DFT results

compound; system; functional; remark; encounter complex energy relative to the infinitely separated molecule and glass [eV]
hydrogenated amorphous silicon-carbon alloy (a-SiC:H) with 42 at.% H (model composition Si40C44H60); reaction Si-H + HF → Si-F + H2 of one molecule with one Si-H bond, one representative 1.51 Å bond, attacked Si coordinated by 1 H and 3 C, leaving H by 1 Si; rev-vdW-DF2 on r2SCAN+rVV10 geometries; "not checked against measurements; the glass is a bond-switching model"; -0.30
hydrogenated a-SiCN containing 39 atom % H (Si36N22C28H54 supercell); reaction Si-N + H2O → Si-OH + H-N of one molecule with one Si-N bond, cleavage of one typical 1.77 Å bond between the attacked Si (bonded to 1 N, 3 C) and N (bonded to 3 Si, at 113° and 119° to the cleaved bond); PBE0-D3(BJ) on r2SCAN+rVV10 geometries; "not checked against measurements; the glass is a bond-switching model"; -0.44
OSG network (SiCOH) of composition Si27C18O45H54 with 1.5 silicon atoms per CH3 group; reaction Si-CH3 + H2O → Si-OH + CH4 of one molecule with one Si-CH3 bond, attack on Si bonded to 3 O and 1 C, cleaving one typical 1.83 Å bond to C that carries 3 H and 1 Si, at 108°, 111° and 113° to that bond; r2SCAN+rVV10; "not checked against measurements; the glass is a bond-switching model"; -0.49
amorphous SiO2 of ordinary density, built by bond switching; reaction Si-O + H2O → Si-OH + H-O of one molecule with one Si-O bond, at one 1.62 Å bond picked for a low transition state, with the attacked Si bonded to 4 O, and the leaving O to 2 Si at an angle of 122° to the bond; r2SCAN+rVV10; "not checked against measurements; the glass is a bond-switching model"; -0.61